formula & symmetry & case & lab value & theory & bulk modulus [GPa] \\
\hline
half-Heusler TaFeSb & - & - & - & WC & 190 \\
SnGeSSe & No. 160 & - & - & PET-OMat-S (machine-learned potential) & 34 \\
NbAs2 & C2/m & - & - & DFT-PBEsol & 139 \\
body-centered cubic Rb & - & at 6 GPa & Rb (Im-3m) at ambient pressure: bulk modulus = 3.06 GPa & DFT (LDA) & 20 \\
Al3P2N & P3m1 & - & - & DFT-PBEsol & 102 \\
zinc-blende CdS & F-43m & - & CdS (P63mc): bulk modulus = 62 GPa & PBE+D3(BJ) & 59 \\
WMoAgAl5 intermetallic & No. 123 & - & - & DFT-r2SCAN & 157 \\
KYS2 & R-3m & - & - & DFT-PBEsol & 47 \\